In2SiO5 [Pnnm] | r2SCAN | RMS atomic displacement (In, a axis, 298 K) 0.080 Å | √⟨u_b²⟩ of In at 298 K 0.070 Å | u_rms of In along c at 298 K 0.068 Å | RMS atomic displacement (Si, a axis, 298 K) 0.069 Å | √⟨u_b²⟩ of Si at 298 K 0.062 Å | u_rms of Si along c at 298 K 0.068 Å
Er3BeCrS7 [P63] | r2SCAN | u_rms of S along c at 298 K 0.081 Å | S RMS displacement ⊥ c at 298 K 0.087 Å
Mn2TiS4 [Imma] | r2SCAN | RMS atomic displacement (S, a axis, 298 K) 0.096 Å | √⟨u_b²⟩ of S at 298 K 0.100 Å | u_rms of S along c at 298 K 0.098 Å
BaGeTeO6 [P-6c2] | r2SCAN | u_rms of O along c at 298 K 0.093 Å | O RMS displacement ⊥ c at 298 K 0.085 Å